Simulation summary

crystal & case & functional & remark & energy of the same dissociation (from the separated reactants to its lowest product found, which may be bonded otherwise than in the equation) [eV] \\
\hline
fluorinated monoclinic ZrO2(-111), with 18.0 F per nm² & etch step *ZrF5 + HF(g) → *ZrF5-F + H (on 1 O) (HF splitting its H-F bond), 1.33 nm² cell & RPBE//r²SCAN+rVV10 & not checked against measurements; other bonds change too; the surface is metastable, as it has a lower form & 0.92 \\
a-InGaZnO₄ with 6.9 OH/nm² & etch step HF(g) → F (on 1 Ga) + H (on 1 O) (HF splitting its H-F bond, starting over Ga and O), 1.16 nm² cell & ωB97M-V//r²SCAN+rVV10 & not checked against measurements; one patch of a glass that a learned potential made; other bonds change too; the surface is metastable, as it has a lower form & -1.66 \\
a-HfO₂ with 6.7 OH/nm² & etch step HF(g) → F (on 1 Hf) + H (on 1 O) (HF splitting its H-F bond, starting over Hf and O), 1.19 nm² cell & rev-vdW-DF2//r²SCAN+rVV10 & not checked against measurements; one patch of a glass that a learned potential made; other bonds change too & -1.00 \\
fluorinated anatase TiO2(001), with 4.7 terminal F per nm² & etch step HF(g) → F (on 1 Ti) + H (on 1 O) (HF splitting its H-F bond, starting over Ti and O), 1.28 nm² cell & ωB97M-V//r²SCAN+rVV10 & not checked against measurements; other bonds change too & -1.00 \\
GaN(0001), with three Cl for every four top Ga atoms & etch step *GaCl2 + HF(g) → *GaCl2-F + H (on 1 N) (HF splitting its H-F bond), 1.05 nm² cell & RPBE//r²SCAN+rVV10 & not checked against measurements; other bonds change too; the polar slab has an unscreened field & 1.21 \\